Sc2HfN3 in Immm, #71; BEEF-vdW; DOS near EF (about ±0.2 eV): 0.186 states/eV per atom
ZnTl2SnSb4 in I-42m, #121; PBEsol (remark: without LO-TO splitting); top zone-centre optical mode: 182 cm^-1
In2AlN3 in Fmm2, #42; HSE06; theoretical band gap: 1.76 eV
PbCd3Se3Te in Pmm2, #25, -3% biaxial strain in the (010) plane; r²SCAN (remark: without LO-TO splitting); top zone-centre optical mode: 187 cm^-1